First-principles data

| Formula | System | Theory | Remark | O 1s binding energy shift in the initial-state approximation, relative to the O mean in the pristine film [eV] | Initial-state O 1s core-level binding energy shift relative to the same atom in the defect-free structure [eV] |
|---|---|---|---|---|---|
| low-density a-InGaZnO4 model with ρ = 4.75 g·cm⁻³ | O atom (bonded to 1 In, 1 Ga and 1 Zn; 3.03 Å from the defect) at an O vacancy (charge 0; the missing O was bonded to 1 In and 2 Ga; nearest metals Ga at 1.5 Å, In at 1.9 Å, Ga at 2.7 Å, Zn at 3.2 Å and Zn at 3.3 Å) | r²SCAN | not checked against measurements; a learned potential made the glass; with the core hole its sign may differ | 0.25 | -0.18 |